Simulation summary

PBEsol run on ZnSiSb2 (I-42d) (remark: doubtful) finished: static dielectric constant = 17.8
PBEsol run on ordered CsNaCdTe1.5Se0.5 (C2) (remark: doubtful) finished: static dielectric constant = 12.4
PBEsol run on In4Y3LaO12 (Pm) finished: static dielectric constant = 30.9
r2SCAN+D3(BJ) run on Mg2PN3 (Cmc21), +0.5% axial strain in the [001] direction finished: static dielectric constant = 9.1
r2SCAN+D3(BJ)-ATM run on tetragonal perovskite HfSrO3 finished: static dielectric constant = 32.9; vs measured: HfSrO3 (Pnma): static permittivity = 31 (ceramic, at 1 MHz)
r2SCAN+D3(BJ) run on TaPO5 (P4/nmm), lattice parameters set to TaSbO5 values finished: static dielectric constant = 22.3
PBEsol run on FrRbK2OBr2 (I4mm) (remark: doubtful) finished: static dielectric constant = 8.4
PBEsol run on HgMg3Te4 (P-43m) (remark: doubtful) finished: static dielectric constant = 10.7
r2SCAN run on Rb3RhH6 (Fm-3m), -1.6% uniaxial strain along [110] finished: static dielectric constant = 7.3
PBEsol run on CsGaSe2 (C2/c), at 2 GPa finished: static dielectric constant = 8.4
r2SCAN run on IrSrKH6 (F-43m) finished: static dielectric constant = 7.5
PBEsol run on ordered Mg1.5Zn0.5GeO4 (R-3m) finished: static dielectric constant = 9.8
PBEsol run on GePtO4 (I41md) (remark: doubtful) finished: static dielectric constant = 13.5
r2SCAN+D3(BJ)-ATM run on Li2CdI4 (P-42m), +2.4% biaxial strain in the (001) plane finished: static dielectric constant = 5.6
PBEsol run on CaLi2GeSe2S2 (Fmm2) finished: static dielectric constant = 13.6
r2SCAN run on BaSrCu2S2F2 (P4mm), +3.6% shear strain between [110] and [001] finished: static dielectric constant = 13.0
PBEsol run on scheelite-type CaMoO4 (I41/a), -2% biaxial strain in the (001) plane finished: static dielectric constant = 11.8; vs measured: unstrained CaMoO4 (I41/a): static permittivity = 9.5 (ceramic, microwave frequency, sintered with Y2O3-Li2O aid)
r2SCAN run on ordered Cs1.5Rb0.5LiP (Pm), uniaxial strain ∥ [100]: +3%, transverse dimensions constant finished: static dielectric constant = 14.5
PBEsol run on Mg5ZnS2Te4 (Cm) finished: static dielectric constant = 8.5
PBEsol run on PbNa2I4 (Cmmm) finished: static dielectric constant = 10.1
PBEsol run on Cs2Na2Mg4SbAs3 (I4mm), -2.4% biaxial strain in the (001) plane (remark: doubtful) finished: static dielectric constant = 12.7
r2SCAN run on Ag2Al2STeSe2 (C2), +0.5% biaxial strain in the (001) plane finished: static dielectric constant = 8.8
r2SCAN run on CsScCdBr6 (P312), on the lattice of CsScCdCl6 finished: static dielectric constant = 7.2
r2SCAN run on K2PdSe2 (Immm) finished: static dielectric constant = 9.4